DFT results

ReY2C2 [Pnma, #62], (011) facet / r2SCAN+rVV10 / surface formation energy 2.00 J/m2
Al2PdLi [Fm-3m, #225], (111) facet / r2SCAN meta-GGA / surface formation energy 1.25 J/m2
Ti3InN [Pm-3m], (211) surface / r2SCAN meta-GGA / surface formation energy 2.03 J/m2
Co5Fe4Ge [C2/m, #12], (20-1) facet / r2SCAN meta-GGA / surface formation energy 2.52 J/m2